Computed values

Ba3TaNb4O15 in P4/mbm / r²SCAN / principal component of the electric field gradient at the tantalum site: -9.70 ×10²¹ V/m² / Ta quadrupolar asymmetry parameter η_Q: 0.92 / abs(C_Q) for Ta: 743 MHz / highest NQR transition frequency for Ta: 145 MHz / principal component of the electric field gradient at the niobium site: 5.82 ×10²¹ V/m² / Nb quadrupolar asymmetry parameter η_Q: 0.44
trigonal Al₂Mg₂Se₃Te₂ in P3̄m1, trigonal / GW (G₀W₀@r2SCAN) / theoretical E_g^dir: 3.63 eV / quasiparticle renormalization factor Z at the VBM: 0.78 / quasiparticle renormalization factor Z at the CBM: 0.80 / theoretical E_g^SOC: 3.09 eV / theoretical minimum direct band gap with spin-orbit coupling: 3.60 eV
monoclinic Cr₂Te₄Ti in Cm, monoclinic / r²SCAN / μ_0M: 0.53 T / spin polarization P at the Fermi energy: 100 %
Tl4Dy3ErS8 in R-3m / r2SCAN+rVV10 / DOS effective mass m_d* of the conduction band: 1.8 m_e / effective density of states in the conduction band at 300 K: 6.3e+19 cm⁻³ / energy separation between the two lowest conduction bands: 0.00 eV / effective mass of holes: 0.36 m_e / density-of-states mass m_d* for holes: 0.40 m_e / effective density of states in the valence band at 300 K: 6.4e+18 cm⁻³
rhombohedral Al₂NiS₄ in R3̄m, rhombohedral / r2SCAN+rVV10 / Curie–Weiss temperature: -9.2 K
ThAsSe in P4/nmm / r²SCAN / avg. Bader vol. (Th): 21.4 Å^3 / avg. Bader vol. (As): 23.2 Å^3 / avg. Bader vol. (Se): 28.7 Å^3
monoclinic Bi₄CaLaY₂ in P2/m, monoclinic / r2SCAN+rVV10 / shear modulus G: 22.0 GPa / Young's modulus of elasticity: 57.8 GPa / negative ratio of transverse to axial strain: 0.31 / crystal density: 7.47 g/cm³ / bulk modulus: 51.3 GPa / universal anisotropy: 3.4
Ga5O7(OH) in P63mc / r²SCAN / energy separation between the two highest valence bands: 0.00 eV
HgTeF6 in P-31c / r²SCAN / hole effective mass m_h* in the (001) plane: 1.1 m_e / hole effective mass along the c axis: 0.89 m_e
monoclinic Fe₂O₄Sr in P2₁/m, monoclinic / r2SCAN+U shifted to the HSE06 gap / long-wavelength refractive index: 2.09 / ε_∞: 4.38 / index of refraction at 589 nm: 2.18 / static electronic birefringence: 0.095 / Δn at 589 nm: 0.135 / Abbe's number: 15
ErNi4Au in F-43m / r²SCAN (remark: 4f moments left out) / log-log slope of magnetic moment versus volume: 2.22 / bulk modulus: 165 GPa
monoclinic zinc phosphorus trisulfide in C2/m, monoclinic / r2SCAN+rVV10 / density-of-states mass m_d* for holes: 1.7 m_e / effective density of states in the valence band at 300 K: 5.5e+19 cm⁻³ / energy separation between the two highest valence bands: 0.40 eV